α-cristobalite SiO2(101) with a surface OCH3 density of 4.9 nm⁻², etch step (*O)3Si(OCH3) + HF(g) → (*O)2SiF(OCH3) + *OH (HF breaking the Si-O back bond), cell area 1.63 nm² / r2SCAN+rVV10 (remark: charges from the smooth valence density) / total Bader charge of the gas-derived atoms at the transition state: -0.12 e